Simulation summary

In2O3 (cubic, Ia-3) with a substitutional Sn content of 4.8×10²⁰/cm³ (1.56% of In lattice sites), neutral dopant in a periodic supercell, site coordinated by 6 O, undoped r2SCAN lattice parameters, site symmetry -3, without SOC | LAK on r2SCAN geometries (remark: not checked against measurements; another form is close in energy, and other methods may prefer it) | Fermi level relative to the conduction band minimum: 0.812 eV
amorphous In-Ga-Zn oxide (In:Ga:Zn = 1:2:1), O atom (bonded to 1 In and 2 Ga; 3.59 Å from the defect) at interstitial H (charge +1; as a hydroxyl; nearest metals Zn at 2.4 Å, Ga at 2.4 Å, In at 2.4 Å, Ga at 2.8 Å and In at 2.8 Å) | r²SCAN (remark: such values missed their lab check; a learned potential made the glass) | C_Q (e²qQ/h) of ¹⁷O: 6.38 MHz | electric field gradient asymmetry parameter: 0.30